Computed values

Cs2LaTa6O3Br15 [#163] was studied in r2SCAN+rVV10, where its number of electrons in occupied 5d states per Ta atom equals 3.4, its DOS-weighted average of E − E_VBM over occupied Ta 5d states equals -2.30 eV, its number of electrons in occupied 2p states per O atom equals 4.7, its DOS-weighted average of E − E_VBM over occupied O 2p states equals -4.70 eV, its number of electrons in occupied 4p states per Br atom equals 5.3 and its DOS-weighted average of E − E_VBM over occupied Br 4p states equals -3.09 eV.
Within r2SCAN+rVV10, C12H11N5O6S [P-1] is found to have a number of electrons in occupied 2p states per C atom of 2.6, a DOS-weighted average of E − E_VBM over occupied C 2p states of -4.99 eV, a number of electrons in occupied 1s states per H atom of 0.6, a DOS-weighted average of E − E_VBM over occupied H 1s states of -5.74 eV, a number of electrons in occupied 2p states per O atom of 4.5 and a DOS-weighted average of E − E_VBM over occupied O 2p states of -3.48 eV.
Within r2SCAN+rVV10, C16H13ClINO [#2] is found to have a number of electrons in occupied 2p states per C atom of 2.8, a DOS-weighted average of E − E_VBM over occupied C 2p states of -4.67 eV, a number of electrons in occupied 1s states per H atom of 0.7, a DOS-weighted average of E − E_VBM over occupied H 1s states of -5.49 eV, a number of electrons in occupied 2p states per O atom of 4.7 and a DOS-weighted average of E − E_VBM over occupied O 2p states of -2.55 eV.
Within r2SCAN meta-GGA, HfZr2Cu4Si4 [Immm] is found to have a number of electrons in occupied 3p states per Si atom of 3.2 and a mean energy of the filled silicon 3p states measured from the Fermi level of -4.06 eV.
SrAgAsO4 [#63] was studied in r2SCAN meta-GGA, where its number of electrons in occupied 2p states per O atom equals 5.1 and its DOS-weighted average of E − E_VBM over occupied O 2p states equals -3.08 eV.
Within r2SCAN meta-GGA, Rb2NbF6 [#164] is found to have a number of electrons in occupied 4p states per Rb atom of 6.0, a DOS-weighted average of E − E_VBM over occupied Rb 4p states of -11.59 eV, a number of electrons in occupied 4d states per Nb atom of 2.5, a DOS-weighted average of E − E_VBM over occupied Nb 4d states of -5.68 eV, a number of electrons in occupied 2p states per F atom of 5.6 and a DOS-weighted average of E − E_VBM over occupied F 2p states of -6.38 eV.
Within r2SCAN meta-GGA, La2Ir3PdSn4 [P-4m2] is found to have a number of electrons in occupied 5d states per La atom of 2.0, a mean energy of the filled lanthanum 5d states measured from the Fermi level of -2.39 eV, a number of electrons in occupied 4f states per La atom of 0.2, a mean energy of the filled lanthanum 4f states measured from the Fermi level of -1.68 eV, a number of electrons in occupied 5d states per Ir atom of 8.2 and a mean energy of the filled iridium 5d states measured from the Fermi level of -2.47 eV.
Rh2IrIn3 [Cmmm] was studied in r2SCAN meta-GGA, where its number of electrons in occupied 5p states per In atom equals 2.0 and its mean energy of the filled indium 5p states measured from the Fermi level equals -4.51 eV.
Within r2SCAN meta-GGA, Sc2ZnSi2 [#127] is found to have a number of electrons in occupied 3d states per Sc atom of 2.1, a mean energy of the filled scandium 3d states measured from the Fermi level of -2.09 eV, a number of electrons in occupied 3d states per Zn atom of 9.9, a mean energy of the filled zinc 3d states measured from the Fermi level of -7.68 eV, a number of electrons in occupied 3p states per Si atom of 3.3 and a mean energy of the filled silicon 3p states measured from the Fermi level of -3.44 eV.
Sc2RuGe2 [C2/m] was studied in r2SCAN meta-GGA, where its number of electrons in occupied 4p states per Ge atom equals 3.1 and its mean energy of the filled germanium 4p states measured from the Fermi level equals -3.29 eV.
BaCaSb4 [#6] was studied in r2SCAN+rVV10, where its number of electrons in occupied 5p states per Ba atom equals 6.0, its mean energy of the filled barium 5p states measured from the Fermi level equals -14.10 eV, its number of electrons in occupied 5s states per Sb atom equals 1.8, its mean energy of the filled antimony 5s states measured from the Fermi level equals -9.54 eV, its number of electrons in occupied 5p states per Sb atom equals 3.8 and its mean energy of the filled antimony 5p states measured from the Fermi level equals -2.92 eV.
Within r2SCAN meta-GGA, Mn2PdAu [#47] is found to have a number of electrons in occupied 3d states per Mn atom of 5.5, a mean energy of the filled manganese 3d states measured from the Fermi level of -3.31 eV, a number of electrons in occupied 4d states per Pd atom of 9.4, a mean energy of the filled palladium 4d states measured from the Fermi level of -3.37 eV, a number of electrons in occupied 5d states per Au atom of 9.7 and a mean energy of the filled gold 5d states measured from the Fermi level of -5.19 eV.
MnRhPt3 [Cmcm] was studied in r2SCAN meta-GGA, where its number of electrons in occupied 3d states per Mn atom equals 5.5, its mean energy of the filled manganese 3d states measured from the Fermi level equals -2.88 eV, its number of electrons in occupied 4d states per Rh atom equals 8.3, its mean energy of the filled rhodium 4d states measured from the Fermi level equals -2.62 eV, its number of electrons in occupied 5d states per Pt atom equals 9.0 and its mean energy of the filled platinum 5d states measured from the Fermi level equals -3.54 eV.
LaNiPdSnSb [#129] was studied in r2SCAN meta-GGA, where its number of electrons in occupied 4d states per Pd atom equals 9.4, its mean energy of the filled palladium 4d states measured from the Fermi level equals -3.19 eV, its number of electrons in occupied 5s states per Sn atom equals 1.4, its mean energy of the filled tin 5s states measured from the Fermi level equals -7.84 eV, its number of electrons in occupied 5p states per Sn atom equals 2.8 and its mean energy of the filled tin 5p states measured from the Fermi level equals -3.20 eV.
SrMgZn2In [Imm2] was studied in r2SCAN meta-GGA, where its number of electrons in occupied 3d states per Zn atom equals 10, its mean energy of the filled zinc 3d states measured from the Fermi level equals -7.31 eV, its number of electrons in occupied 5s states per In atom equals 1.7, its mean energy of the filled indium 5s states measured from the Fermi level equals -5.45 eV, its number of electrons in occupied 5p states per In atom equals 3.4 and its mean energy of the filled indium 5p states measured from the Fermi level equals -1.82 eV.
Ti6GaGe [#187] was studied in r2SCAN meta-GGA, where its number of electrons in occupied 3d states per Ti atom equals 3.0, its mean energy of the filled titanium 3d states measured from the Fermi level equals -1.42 eV, its number of electrons in occupied 4s states per Ga atom equals 1.2, its mean energy of the filled gallium 4s states measured from the Fermi level equals -7.15 eV, its number of electrons in occupied 4p states per Ga atom equals 2.8 and its mean energy of the filled gallium 4p states measured from the Fermi level equals -2.68 eV.
Within r2SCAN+rVV10, CH2N4 [#1] is found to have a number of electrons in occupied 2p states per C atom of 2.6, a DOS-weighted average of E − E_VBM over occupied C 2p states of -4.45 eV, a number of electrons in occupied 1s states per H atom of 0.6, a DOS-weighted average of E − E_VBM over occupied H 1s states of -6.54 eV, a number of electrons in occupied 2p states per N atom of 3.4 and a DOS-weighted average of E − E_VBM over occupied N 2p states of -3.40 eV.
Within r2SCAN+rVV10, K3Na3CdCl8 [#166] is found to have a number of electrons in occupied 3p states per K atom of 6.0, a DOS-weighted average of E − E_VBM over occupied K 3p states of -11.11 eV, a number of electrons in occupied 4d states per Cd atom of 10, a DOS-weighted average of E − E_VBM over occupied Cd 4d states of -6.11 eV, a number of electrons in occupied 3p states per Cl atom of 5.8 and a DOS-weighted average of E − E_VBM over occupied Cl 3p states of -0.89 eV.
SrMg2CoGa [#123] was studied in r2SCAN meta-GGA, where its number of electrons in occupied 3d states per Co atom equals 8.1, its mean energy of the filled cobalt 3d states measured from the Fermi level equals -2.06 eV, its number of electrons in occupied 4s states per Ga atom equals 1.6, its mean energy of the filled gallium 4s states measured from the Fermi level equals -6.24 eV, its number of electrons in occupied 4p states per Ga atom equals 3.2 and its mean energy of the filled gallium 4p states measured from the Fermi level equals -2.22 eV.
Mn3S4 [#2] was studied in r2SCAN meta-GGA, where its number of electrons in occupied 3d states per Mn atom equals 5.3, its DOS-weighted average of E − E_VBM over occupied Mn 3d states equals -3.24 eV, its number of electrons in occupied 3p states per S atom equals 4.9 and its DOS-weighted average of E − E_VBM over occupied S 3p states equals -3.37 eV.
Within r2SCAN+rVV10, Tl2HgCl3F [#71] is found to have a number of electrons in occupied 3p states per Cl atom of 5.5, a DOS-weighted average of E − E_VBM over occupied Cl 3p states of -2.09 eV, a number of electrons in occupied 2p states per F atom of 5.7 and a DOS-weighted average of E − E_VBM over occupied F 2p states of -2.87 eV.
Within r2SCAN meta-GGA, Rb2KSnF6 [R-3m] is found to have a number of electrons in occupied 4p states per Rb atom of 6.0, a DOS-weighted average of E − E_VBM over occupied Rb 4p states of -10.67 eV, a number of electrons in occupied 3p states per K atom of 6.0, a DOS-weighted average of E − E_VBM over occupied K 3p states of -12.98 eV, a number of electrons in occupied 5s states per Sn atom of 1.1 and a DOS-weighted average of E − E_VBM over occupied Sn 5s states of -4.87 eV.
Zr4InC2 [#166] was studied in r2SCAN meta-GGA, where its number of electrons in occupied 4d states per Zr atom equals 2.9, its mean energy of the filled zirconium 4d states measured from the Fermi level equals -2.26 eV, its number of electrons in occupied 5s states per In atom equals 1.2, its mean energy of the filled indium 5s states measured from the Fermi level equals -5.31 eV, its number of electrons in occupied 5p states per In atom equals 2.2 and its mean energy of the filled indium 5p states measured from the Fermi level equals -2.32 eV.
C4H11BBrF4N [P21/m] was studied in r2SCAN+rVV10, where its number of electrons in occupied 2p states per N atom equals 2.7, its DOS-weighted average of E − E_VBM over occupied N 2p states equals -5.85 eV, its number of electrons in occupied 4p states per Br atom equals 5.0, its DOS-weighted average of E − E_VBM over occupied Br 4p states equals -1.11 eV, its number of electrons in occupied 2p states per F atom equals 5.6 and its DOS-weighted average of E − E_VBM over occupied F 2p states equals -3.45 eV.
Mn2AgAu6 [#12] was studied in r2SCAN meta-GGA, where its number of electrons in occupied 3d states per Mn atom equals 5.4, its mean energy of the filled manganese 3d states measured from the Fermi level equals -3.57 eV, its number of electrons in occupied 4d states per Ag atom equals 9.8, its mean energy of the filled silver 4d states measured from the Fermi level equals -5.00 eV, its number of electrons in occupied 5d states per Au atom equals 9.7 and its mean energy of the filled gold 5d states measured from the Fermi level equals -4.62 eV.
Within r2SCAN meta-GGA, Ca2Pt6GaB [#166] is found to have a number of electrons in occupied 2p states per B atom of 2.7 and a mean energy of the filled boron 2p states measured from the Fermi level of -5.17 eV.
Within r2SCAN+rVV10, Sb5Se5S2 [#12] is found to have a number of electrons in occupied 5s states per Sb atom of 1.9, a mean energy of the filled antimony 5s states measured from the Fermi level of -9.23 eV, a number of electrons in occupied 5p states per Sb atom of 2.5, a number of electrons in occupied 4p states per Se atom of 4.5, a mean energy of the filled selenium 4p states measured from the Fermi level of -3.55 eV and a number of electrons in occupied 3p states per S atom of 4.5.
Y2Pd6As3 [P-62m] was studied in r2SCAN meta-GGA, where its number of electrons in occupied 4p states per As atom equals 3.7 and its mean energy of the filled arsenic 4p states measured from the Fermi level equals -4.55 eV.
Within r2SCAN meta-GGA, YRhGa2 [#63] is found to have a number of electrons in occupied 4d states per Y atom of 2.0, a mean energy of the filled yttrium 4d states measured from the Fermi level of -2.58 eV, a number of electrons in occupied 4d states per Rh atom of 8.4, a mean energy of the filled rhodium 4d states measured from the Fermi level of -2.50 eV, a number of electrons in occupied 4s states per Ga atom of 1.1 and a mean energy of the filled gallium 4s states measured from the Fermi level of -6.74 eV.
Zr6GaBi [#200] was studied in r2SCAN meta-GGA, where its number of electrons in occupied 6s states per Bi atom equals 1.5, its mean energy of the filled bismuth 6s states measured from the Fermi level equals -11.97 eV, its number of electrons in occupied 6p states per Bi atom equals 3.5 and its mean energy of the filled bismuth 6p states measured from the Fermi level equals -3.84 eV.
Within r2SCAN meta-GGA, Y2Nb3Ge4 [Pnma] is found to have a number of electrons in occupied 4p states per Ge atom of 2.9 and a mean energy of the filled germanium 4p states measured from the Fermi level of -2.94 eV.
Mg2Ni3Si [#166] was studied in r2SCAN meta-GGA, where its number of electrons in occupied 3d states per Ni atom equals 9.0, its mean energy of the filled nickel 3d states measured from the Fermi level equals -2.01 eV, its number of electrons in occupied 3p states per Si atom equals 3.5 and its mean energy of the filled silicon 3p states measured from the Fermi level equals -4.34 eV.